Within r2SCAN+rVV10, a sheet of GeIn2Te4 (R-3m) (1 layer) is found to have an average nearest-neighbor distance of 2.902 Å, a height difference Δz between the highest and lowest atoms of 10.36 Å and a lattice parameter along the a axis of 4.231 Å.
The (110) surface plane of ordered YSc0.5In0.5N2 (P4mm, tetragonal) (9.5 Å thick film) was studied in DFT-PBEsol, where its ionization energy equals 3.53 eV.